{"formula": "CoY6S4", "sg": "Cmcm, orthorhombic", "xc": "r²SCAN", "product of resistivity and electron mean free path along the least favourable axis [×10⁻¹⁶ Ω m²]": 41.2, "spin polarization P of the electric current [%]": 15}